Calculated properties

zinc-blende GaAs (F-43m), P on Ga's site, charge 0, atom: As with 1 P at 2.35 Å and 3 Ga at 2.48 to 2.50 Å, 2.4 Å from the defect
functional: PBEsol ΔSCF on r2SCAN geometries
remark: such values missed their lab check; metastable, as the same atoms form a lower defect; one k-point can split like atoms by about 0.3 eV
ΔBE(As 3d) vs. defect-free bulk: 0.31 eV

gaseous IrCp(PMe3), name: (cyclopentadienyl)(trimethylphosphine)iridium
functional: PBE0-D3(BJ)//ωB97X-D3(BJ)
remark: the singlet is spin-contaminated, so the true gap is probably about twice this
singlet–triplet electronic energy gap (E$_{S}$ − E$_{T}$): 0.20 eV

In-Ga-Zn oxide (amorphous, 5:1:6 metal atomic ratio), In atom (bonded to 4 O and 1 H; to 5 O without the defect; 1.95 Å from the defect) at an O vacancy holding one H (charge +1; as H on metal; the missing O was bonded to 2 In and 2 Zn; nearest metals Zn at 2.2 Å, In at 2.2 Å, Zn at 2.6 Å, Zn at 2.6 Å and In at 2.7 Å)
functional: r2SCAN
remark: such values missed their lab check, which had only other elements; a learned potential made the glass
¹¹⁵In C_Q: 271 MHz
electric-field-gradient (EFG) asymmetry η: 0.69

the reaction Co(CH3CH(CH3)NC(CH2)NCH(CH3)CH3)* → Co* + CH3CH(CH3)NC(CH2)NCH(CH3)CH3* on Si-terminated CoSi2(111)
functional: rev-vdW-DF2
remark: the saddle has no imaginary mode on a rigid slab; DFT didn't follow the whole path; the saddle is mainly another motion than the bond's breaking
Co-C bond length in the transition state (breaking bond): 2.02 Å
net atomic Bader charges summed over the adsorbate in the transition state: -1.04 e
zero-point vibrational energy correction to the forward reaction barrier: 0.00 eV

H-transfer step from adsorbed SiHF$_{2}$ to the Rh(211) surface, SiHF$_{2}$* → SiF$_{2}$* + H*
functional: harmonic transition-state theory on optB88-vdW//rev-vdW-DF2
remark: the same calculation in rev-vdW-DF2 missed its lab check on barriers; the saddle is mainly another motion than the bond's breaking
log10 of the forward rate constant in s⁻¹ at 200 °C: 11.9
log10 of the forward rate constant in s⁻¹ at 300 °C: 12.0
log10 of the forward rate constant in s⁻¹ at 400 °C: 12.0
log10(k$_{rev}$/s⁻¹) at 300 °C, per site at unit coverages: 2.1

Cu$_{2}$O(100) with a bridging OH density of 5.6 nm⁻², as a model of the native oxide on Cu, reaction WF6 → WF5* + F* (with one of the surface's OH pulled off it and onto the W in the product's settled form, so that the unit has no bond to the surface), 1.43 nm² cell, gas at 10 Pa
functional: transition-state theory on r2SCAN+rVV10
remark: this method missed its lab check on sticking probabilities; a lower path may exist; a product has no bond to the surface, and might desorb; the product can fall back, so it assumes a further step that takes 1 s; with estimated vibrations
lg(r$_{net}$ / s⁻¹) per site, competing pathways excluded, T = 150 °C: -4.7
lg(r$_{net}$ / s⁻¹) per site, competing pathways excluded, T = 250 °C: -6.3
lg(r$_{net}$ / s⁻¹) per site, competing pathways excluded, T = 350 °C: -7.5
lg(r$_{net}$ / s⁻¹) per site, competing pathways excluded, T = 450 °C: -8.2

one Bi atom on free-standing monolayer 1H-MoSe2 with a vacancy of one Mo and three of its Se neighbours (cut from the upper face)
functional: RPBE on r2SCAN+rVV10 geometries
remark: the same calculation in r2SCAN+rVV10 missed its lab check
−ΔE$_{ads}$ at the most stable site, relative to the free atom: 1.75 eV
transition-state energy for penetration relative to the free atom: -0.51 eV
energy of the most strongly bound site measured from the adatom state on the pristine sheet: -1.79 eV
energy change from an adatom on the pristine sheet to the transition state for crossing the sheet: -0.55 eV

cyclo[C(CHCH$_{3}$)CHCHCHCHCH]_ad + O_ad → cyclo[C(CHCH$_{2}$)CHCHCHCHCH]_ad + OH_ad on the (110) surface of Mo
functional: optB88-vdW//rev-vdW-DF2
remark: not checked against measurements
surface reaction energy ΔE, each adsorbate in its own cell: 0.46 eV

gas-phase reaction BiMe2(tBu) → BiMe2 + tBu
functional: a collision-limit estimate on CCSD(T)//PBE0-D3(BJ)
remark: not checked against measurements
upper bound on log10(k∞/s⁻¹) at 200 °C: -1.4
upper bound on log10(k∞/s⁻¹) at 300 °C: 2.3
upper bound on log10(k∞/s⁻¹) at 400 °C: 4.8

W (110), bare, reaction Hf(OiPr)4 → C12H27HfO4* + H* (by C-H scission; Hf(OiPr)4 = tetraisopropoxohafnium) at a full inhibitor layer of bis(dimethylamino)dimethylsilane (bound by SiMe2(NMe2)2 → SiC4H12N* + C2H6N*; 1.3 per nm²), 1.48 nm² cell
functional: rev-vdW-DF2//r2SCAN+rVV10
remark: not checked against measurements; an unconfirmed saddle; the inhibitors move aside, over an unknown barrier
transition-state energy relative to the separated reactants: 0.69 eV
reaction barrier from the adsorbed state: 1.51 eV
ΔE$_{TS}$, inhibited minus uninhibited surface, each at its best site: 3.46 eV

O_i defect in amorphous In-Ga-Zn oxide, cation ratio In:Ga:Zn = 2:1:1, at a site where it rests at charge 0 as a peroxide ion, with O bonded to Ga at 1.87 Å, In at 2.22 Å, and O bonded to Zn at 2.12 Å, In at 2.13 Å, In at 2.50 Å
functional: DD-PBE0
remark: a learned potential made the glass; not checked against measurements, and a related check on crystals missed; a single hole may be bound too weakly; one site in one model; includes a lasting rearrangement of the glass
defect correlation energy U_eff: -0.62 eV

In-Ga-Zn oxide (amorphous, 4:1:1 metal atomic ratio), O atom (bonded to 2 In and 1 Ga; 3.87 Å from the defect) at interstitial H (charge -1; as a hydroxyl; nearest metals In at 2.3 Å, Zn at 2.4 Å, In at 2.5 Å, Zn at 2.5 Å and In at 2.7 Å)
functional: r2SCAN
remark: not checked against measurements; a learned potential made the glass; it may ionize in a larger cell; metals trap two of the electrons, and in HSE06 such forms are almost never as stable as charge +1; without the cell's charged background, about 0.2 eV higher per unit of positive charge; with the core hole its sign may differ
O 1s BE shift (initial state only) vs. mean O BE of the defect-free film: -0.16 eV
O 1s binding energy shift in the initial-state approximation, relative to the same atom without the defect: -0.11 eV

4H-SiC(0001), with one H on each top Si atom, reaction Si-H* + HfCl4 → Si-HfCl3* + HCl (ligand exchange on a hydrogen-ended surface), 0.98 nm² cell
functional: transition-state theory on ωB97M-V//r2SCAN+rVV10
remark: not checked against measurements; on the hexagonally stacked one of this polytype's two terraces
lg(k/s⁻¹), adsorbed state → TS, at 300 °C: -12.8
lg(k/s⁻¹), adsorbed state → TS, at 400 °C: -9.0

the reaction Al(CH3)3* + CuCl* → Al(CH3)3Cl* + Cu* on Cu(111)
functional: rev-vdW-DF2
remark: this method puts whole depositions too far uphill
surface reaction energy ΔE, each adsorbate in its own cell: 0.22 eV

amorphous In-Ga-Zn oxide (In:Ga:Zn = 2:1:3), In atom (bonded to 5 O; 3.57 Å from the defect) at an O vacancy (charge 0; the missing O was bonded to 1 In, 2 Ga and 1 Zn; nearest metals Ga at 1.5 Å, In at 1.9 Å, Zn at 2.0 Å, Ga at 2.4 Å and In at 3.2 Å)
functional: r2SCAN
remark: not checked against measurements; a learned potential made the glass; with the core hole its sign may differ
In 1s BE shift (initial state only) vs. mean In BE of the defect-free film: 0.12 eV
In 1s binding energy shift in the initial-state approximation, relative to the same atom without the defect: -0.04 eV

the gas-phase reaction FeCpH(CO)2 → FeCpH(CO) + CO
functional: a collision-limit estimate on ωB97M-V//PBE0-D3(BJ)
remark: not checked against measurements; unsure, as CCSD(T) disagrees
upper bound on log10(k∞/s⁻¹) at 200 °C: 3.2
upper bound on log10(k∞/s⁻¹) at 300 °C: 6.0
upper bound on log10(k∞/s⁻¹) at 400 °C: 8.0

gaseous GaH2F⁺, doublet, rearranged, cation of: fluorodihydridogallium
functional: ωB97X-D3(BJ)
charge on the Ga atom from Hirshfeld population analysis (HPA): 0.76 e
least positive Hirshfeld charge at a single H center: 0.02 e
Hirshfeld charge of the most positive hydrogen atom: 0.30 e
charge on the F atom from Hirshfeld population analysis (HPA): -0.08 e
integrated spin density on the Ga atom (Hirshfeld partitioning): 0.69
lowest Hirshfeld spin population on a single H atom: 0.00

SiFI₂(ads) → SiI₂(ads) + F(ads) on NiSi(111) with mixed Ni/Si termination
functional: harmonic transition-state theory on r2SCAN+rVV10//rev-vdW-DF2
remark: the same calculation in rev-vdW-DF2 missed its lab check on barriers; the surface itself rearranges; a bond is so stretched that an adsorbate may be little more than its pieces; no saddle was found on the path
log10(k$_{rev}$/s⁻¹) at 300 °C, per site at unit coverages: 0.8

a-Al$_{2}$O$_{3}$ (7.2 OH/nm²), reaction O-H* + HfCl4 → O-HfCl3* + HCl at a full inhibitor layer of ethanol (bound by EtOH + OH* → C2H5O* + H2O; 5.4 per nm²), less one molecule per cell,, 1.11 nm² cell, gas at 10 Pa
functional: transition-state theory on r2SCAN+rVV10
remark: not checked against measurements; one patch of a glass that a learned potential made; the slab has a lower form; with estimated vibrations
lg(r$_{net}$ / s⁻¹) per site, competing pathways excluded, T = 150 °C: 1.8
lg(r$_{net}$ / s⁻¹) per site, competing pathways excluded, T = 250 °C: 3.7
lg(r$_{net}$ / s⁻¹) per site, competing pathways excluded, T = 350 °C: 3.6

•Si≡C3 defect near the SiO$_{2}$/4H-SiC(11$\bar{2}$0) interface, 0.8 Å into the 4H-SiC from interface 1
functional: HSE06
remark: one site in one model; this method missed its lab check
A$_{iso}$(29Si) of the atom with the highest spin population, q = 0: -663.2 MHz

low-density amorphous InGaZnO$_{4}$ (4.75 g/cm³), O atom (bonded to 2 Ga and 1 Zn at 1.87 to 1.91 Å), defect-free, quenched sample 5
functional: LAK on r2SCAN geometries
remark: such values missed their lab check; a learned potential made the glass
¹⁷O quadrupolar coupling constant C_Q: 5.43 MHz

TiN(111), with a full layer of NH in the places of the next N, band of the bend of NH bonded to three Ti (the 2nd highest in wavenumber of 3 such; 10 modes per cell), 0.9 nm² cell
functional: r2SCAN+rVV10
remark: such values missed their lab check in r2SCAN+rVV10; an idealized termination; less sure, as it couples to atoms that were held
harmonic band position averaged over modes with intensities as weights: 638 1/cm
harmonic wavenumber with deuterium substituted for hydrogen: 556 1/cm

BaTiO3 (P4mm), tetragonal perovskite structure, in tension along [100], other stresses relaxed
functional: r2SCAN
remark: in r2SCAN the structure is unstable, or nearly so, even before it's strained
volumetric strain at a tensile strain of 1%: 0.2 %
volumetric strain at a tensile strain of 2.5%: 0.7 %
volumetric strain at a tensile strain of 5%: 1.6 %
volumetric strain at a tensile strain of 7.5%: 2.8 %
volumetric strain at a tensile strain of 10%: 4.2 %
volumetric strain at a tensile strain of 12.5%: 5.6 %

N_Cl substitutional defect in freestanding single-layer β-ZrNCl
functional: r2SCAN+rVV10
remark: not checked against measurements
formation energy when neutral (from N2 gas and Cl2 gas): 4.86 eV